Computed values

At the r2SCAN level, In2SnS4 (C2/m) shows a net magnetization of 0.00 μB per atom.

According to HSE06 with spin-orbit coupling where it matters, averaged at 300 K, over all directions, zinc-blende AlP (F4̄3m) has a direction-averaged hole mass from HSE06 of 0.68 m0.